Simulation summary

Task: estimate the DFT (PBE) result for a freestanding sheet of InCr2FeO4Br4 (remark: not the ground state).
Answer: largest spin moment on one atom 3.654 μB